compound, symmetry, system, theory, calculated bandgap [eV], experiment
Ga1 Ge1 Sc2 Ti2, P4/nmm, 2 + 2 superlattice, PBEsol+DMFT, 0.0, -
Al1 Ga1 N4 Sc2, Pm, 3 + 3 superlattice, r2SCANh, 3.8, -
Rh3 Ti2 Zn3, R-3m, 1 + 1 superlattice, WC, 0.0, -
K1 S1 Tl1, Pnma, -, optB88-vdW, 1.3, -
MgIrRuCoC, Pmmm, 1 + 1 superlattice, PBEsol, 0.0, -
As1 P1 S4 Te2, P1, 2 + 2 superlattice, PBEsol+D3, 0.8, -
ZnSiSbAs, I212121, 1 + 1 superlattice, PBEsol, 0.3, -
NaLiPbGeBr3Cl3, R3, 2 + 2 superlattice, r2SCAN0, 5.1, -
Rh2Ag, P-3m1, -, HSE06, 0.0, -
ordered InAs0.5P0.5, P4/nmm, 2 + 2 superlattice, HSE12, 0.0, -
Hf2 Si4 Ta1 W4 Zr1, Aem2, 2 + 2 superlattice, r2SCAN, 0.0, -
Ba2 Nb1 O6 Zr1, Pmma, 2 + 2 superlattice, HSEsol, 0.0, -
As2 Ca2 Eu2 O1, I4/mmm, 1 + 1 superlattice, PBEsol+SOC, 0.0, -
Au2 Ir3, R-3m, -, MS0, 0.0, -
ordered SnSe0.5S0.5, P-1, 2 + 2 superlattice, HSE06, 0.7, -
YNi2Si2, P4/nmm, -, r2SCAN, 0.0, -
Ga4 S1 Se3 Te2, Cm, -, MGGAC, 2.7, -
Se1 Sn1 Te1, P-3m1, 2 + 2 superlattice, N12-SX, 0.0, -
ScIr2Ge, I4/mmm, -, r2SCAN, 0.0, -
CuSiAsS, R3m, -, HSE06, 1.0, -
Al1 Rb1 S2, Ama2, -, HSE06, 4.2, -
AgAuAl2, Pm, 1 + 1 superlattice, r2SCAN-L, 0.0, -
LiNbO3-type ZnTiO3, R3c, -, SCAN, 3.4, ZnTiO3 (R-3): band gap 3.1 eV
Ge1 Pt1 Si1, P4/nmm, 1 + 1 superlattice, HSE06, 0.0, -
B2 Mo1 Re1, P2/c, 2 + 2 superlattice, TM, 0.0, -
Au1 Cd1 Co1 Ta1, I-4m2, -, PBEsol+DMFT, 0.0, -
Ca1 Ga8 La2 Mg1, P-4m2, 2 + 2 superlattice, PBEsol, 0.0, -
Pb1 S3 Th1, P2_1/m, -, PBEsol, 1.0, -
ordered Mg0.5Cd0.5Te, P4/mmm, 1 + 1 superlattice, TPSS, 0.0, -
Li2MnCl4, Cmmm, -, HSE06, 4.7, -
Ba4 S1 Se1 Te2, Pmm2, -, HSE06, 2.4, -
As2 Ir2 La1 Y1, Pmm2, 2 + 2 superlattice, r2SCAN, 0.0, -